scalar-relativistic Hartree-Fock gives an isolated H⁰–Ba⁰ atom pair (collision: head-on, energy: CM frame, electronic state: lowest found) (remark: not checked against measurements) a distance of closest approach (at 1 eV) of 1.555 Å, a distance of closest approach (at 3 eV) of 1.400 Å, a distance of closest approach (at 10 eV) of 1.131 Å, a distance of closest approach (at 30 eV) of 0.862 Å, a distance of closest approach (at 100 eV) of 0.590 Å and a distance of closest approach (at 300 eV) of 0.3763 Å. scalar-relativistic ωB97M-V gives an isolated Cl⁰–Co⁰ atom pair (collision: head-on, energy: CM frame, electronic state: lowest found) (remark: not checked against measurements) a distance of closest approach (at 1000 eV) of 0.4786 Å and a distance of closest approach (at 3000 eV) of 0.3215 Å. scalar-relativistic r2SCAN predicts that an isolated pair of neutral P atoms (lowest electronic state found, head-on collision, by centre-of-mass energy) (remark: not checked against measurements) has a distance of closest approach (at 1000 eV) of 0.4169 Å and a distance of closest approach (at 3000 eV) of 0.2512 Å. scalar-relativistic CCSD(T) predicts that an isolated pair of neutral Kr and Hg atoms (lowest electronic state found, head-on collision, by centre-of-mass energy) (remark: not checked against measurements) has a distance of closest approach (at 1 eV) of 2.604 Å, a distance of closest approach (at 3 eV) of 2.241 Å, a distance of closest approach (at 10 eV) of 1.854 Å, a distance of closest approach (at 30 eV) of 1.534 Å, a distance of closest approach (at 100 eV) of 1.217 Å and a distance of closest approach (at 300 eV) of 0.963 Å. scalar-relativistic LDA predicts that an isolated Be⁰–Ag⁰ atom pair (collision: head-on, energy: CM frame, electronic state: lowest found) (remark: not checked against measurements) has a distance of closest approach (at 1 eV) of 1.536 Å, a distance of closest approach (at 3 eV) of 1.427 Å, a distance of closest approach (at 10 eV) of 1.228 Å, a distance of closest approach (at 30 eV) of 1.010 Å, a distance of closest approach (at 100 eV) of 0.772 Å and a distance of closest approach (at 300 eV) of 0.556 Å. scalar-relativistic CCSD(T) gives an isolated Ne⁰–Si⁰ atom pair (collision: head-on, energy: CM frame, electronic state: lowest found) (remark: not checked against measurements) a distance of closest approach (at 1000 eV) of 0.3417 Å and a distance of closest approach (at 3000 eV) of 0.2087 Å. scalar-relativistic MP2 predicts that an isolated K⁰–Ga⁰ atom pair (collision: head-on, energy: CM frame, electronic state: lowest found) (remark: not checked against measurements) has a distance of closest approach (at 1000 eV) of 0.519 Å and a distance of closest approach (at 3000 eV) of 0.347 Å. scalar-relativistic PBE0 predicts that an isolated Al⁰–Kr⁰ atom pair (collision: head-on, energy: CM frame, electronic state: lowest found) (remark: not checked against measurements) has a distance of closest approach (at 1000 eV) of 0.4961 Å and a distance of closest approach (at 3000 eV) of 0.3237 Å. scalar-relativistic PBE0 predicts that an isolated Ar⁰–Rh⁰ atom pair (collision: head-on, energy: CM frame, electronic state: lowest found) (remark: not checked against measurements) has a distance of closest approach (at 1000 eV) of 0.567 Å and a distance of closest approach (at 3000 eV) of 0.3874 Å. scalar-relativistic LDA gives an isolated pair of neutral Si and Nb atoms (lowest electronic state found, head-on collision, by centre-of-mass energy) (remark: not checked against measurements) a distance of closest approach (at 1000 eV) of 0.517 Å and a distance of closest approach (at 3000 eV) of 0.3452 Å. scalar-relativistic PBE0 gives an isolated Ti⁰–Ba⁰ atom pair (collision: head-on, energy: CM frame, electronic state: lowest found) (remark: not checked against measurements) a distance of closest approach (at 1000 eV) of 0.613 Å and a distance of closest approach (at 3000 eV) of 0.4331 Å. scalar-relativistic PBE0 predicts that an isolated pair of neutral Cl and Bi atoms (lowest electronic state found, head-on collision, by centre-of-mass energy) (remark: not checked against measurements; lacks spin-orbit coupling, which matters here) has a distance of closest approach (at 1 eV) of 1.896 Å, a distance of closest approach (at 3 eV) of 1.821 Å, a distance of closest approach (at 10 eV) of 1.658 Å, a distance of closest approach (at 30 eV) of 1.437 Å and a distance of closest approach (at 100 eV) of 1.143 Å. scalar-relativistic LDA predicts that an isolated Zn⁰–Ta⁰ atom pair (collision: head-on, energy: CM frame, electronic state: lowest found) (remark: not checked against measurements) has a distance of closest approach (at 300 eV) of 0.867 Å, a distance of closest approach (at 1000 eV) of 0.652 Å and a distance of closest approach (at 3000 eV) of 0.4779 Å. scalar-relativistic MP2 gives an isolated Ir⁰–Bi⁰ atom pair (collision: head-on, energy: CM frame, electronic state: lowest found) (remark: not checked against measurements; lacks spin-orbit coupling, which matters here) a distance of closest approach (at 30 eV) of 1.562 Å and a distance of closest approach (at 100 eV) of 1.310 Å. scalar-relativistic PBE0 gives an isolated In⁰–Au⁰ atom pair (collision: head-on, energy: CM frame, electronic state: lowest found) (remark: not checked against measurements) a distance of closest approach (at 1 eV) of 1.994 Å, a distance of closest approach (at 3 eV) of 1.912 Å, a distance of closest approach (at 10 eV) of 1.748 Å, a distance of closest approach (at 30 eV) of 1.539 Å, a distance of closest approach (at 100 eV) of 1.269 Å and a distance of closest approach (at 300 eV) of 1.012 Å. scalar-relativistic LDA predicts that an isolated Cr⁰–Mo⁰ atom pair (collision: head-on, energy: CM frame, electronic state: lowest found) (remark: not checked against measurements) has a distance of closest approach (at 1000 eV) of 0.588 Å and a distance of closest approach (at 3000 eV) of 0.407 Å. scalar-relativistic Hartree-Fock predicts that an isolated Ge⁰–Bi⁰ atom pair (collision: head-on, energy: CM frame, electronic state: lowest found) (remark: not checked against measurements; lacks spin-orbit coupling, which matters here) has a distance of closest approach (at 1 eV) of 2.152 Å, a distance of closest approach (at 3 eV) of 1.974 Å, a distance of closest approach (at 10 eV) of 1.728 Å, a distance of closest approach (at 30 eV) of 1.472 Å and a distance of closest approach (at 100 eV) of 1.185 Å. scalar-relativistic PBE0 predicts that an isolated O⁰–Hg⁰ atom pair (collision: head-on, energy: CM frame, electronic state: lowest found) (remark: not checked against measurements) has a distance of closest approach (at 1000 eV) of 0.4981 Å and a distance of closest approach (at 3000 eV) of 0.336 Å. scalar-relativistic r2SCAN predicts that an isolated pair of neutral Ne and Ti atoms (lowest electronic state found, head-on collision, by centre-of-mass energy) (remark: not checked against measurements) has a distance of closest approach (at 300 eV) of 0.589 Å, a distance of closest approach (at 1000 eV) of 0.3975 Å and a distance of closest approach (at 3000 eV) of 0.2441 Å. scalar-relativistic Hartree-Fock predicts that a free pair of neutral copper atoms (collision: head-on, energy: CM frame, electronic state: lowest found) (remark: not checked against measurements) has a distance of closest approach (at 1000 eV) of 0.536 Å and a distance of closest approach (at 3000 eV) of 0.383 Å. scalar-relativistic PBE0 gives an isolated pair of neutral Sb and Ba atoms (lowest electronic state found, head-on collision, by centre-of-mass energy) (remark: not checked against measurements) a distance of closest approach (at 1 eV) of 2.303 Å, a distance of closest approach (at 3 eV) of 2.175 Å, a distance of closest approach (at 10 eV) of 1.937 Å, a distance of closest approach (at 30 eV) of 1.651 Å, a distance of closest approach (at 100 eV) of 1.313 Å and a distance of closest approach (at 300 eV) of 1.020 Å. scalar-relativistic CCSD(T) gives an isolated Ge⁰–Os⁰ atom pair (collision: head-on, energy: CM frame, electronic state: lowest found) (remark: not checked against measurements; lacks spin-orbit coupling, which matters here; less sure, as one determinant describes the pair poorly) a distance of closest approach (at 30 eV) of 1.381 Å. scalar-relativistic PBE0 predicts that an isolated pair of neutral Be and Sc atoms (lowest electronic state found, head-on collision, by centre-of-mass energy) (remark: not checked against measurements) has a distance of closest approach (at 1 eV) of 1.858 Å, a distance of closest approach (at 3 eV) of 1.587 Å, a distance of closest approach (at 10 eV) of 1.204 Å, a distance of closest approach (at 30 eV) of 0.945 Å, a distance of closest approach (at 100 eV) of 0.690 Å and a distance of closest approach (at 300 eV) of 0.4597 Å. scalar-relativistic MP2 predicts that an isolated He⁰–Rh⁰ atom pair (collision: head-on, energy: CM frame, electronic state: lowest found) (remark: not checked against measurements) has a distance of closest approach (at 3000 eV) of 0.1519 Å.